Crystal & Space group & System & Functional & Result \\
\hline
SrNiSnH & P4/nmm & (100) biaxial strain, ε = +2.4% & PET-OMat-S (machine-learned potential) & strain energy 4.663 meV atom⁻¹; avg. in-plane stress (+ = tension) 1.632 GPa \\
MgZnO$_{2}$ & Cm & Cm-ordered, unlike-pair fraction 54% & rigid-ion Morse (force field) & V/N 12 Å3/atom \\